In the lab, BaH2O2 (phase not stated) shows a formation enthalpy of -945 kJ/mol (298 K). We ran r²SCAN on BaH2O2 in P-3m1, trigonal and found that its formation energy is -1.9 eV atom⁻¹. When AsNbRu in Pnma, orthorhombic is calculated with r²SCAN, the formation energy is -0.6 eV atom⁻¹.